DFT results

formula & space group & theory & Re(ε) at 633 nm & imaginary relative permittivity (2nk) at 633 nm \\
\hline
monoclinic magnesium hafnium nitride MgHf$_5$N$_6$ & C2/m & r²SCAN & -12 & 4.5 \\
rhombohedral barium palladium silicide BaPd$_2$Si & R-3m & r²SCAN & -2.5 & 11 \\
orthorhombic scandium zirconium phosphide Sc$_2$ZrP$_3$ & Pnma & r²SCAN & 7.8 & 8.9 \\
monoclinic Mg-In-Ga compound Mg$_5$InGa & C2/c & r²SCAN & -32 & 27 \\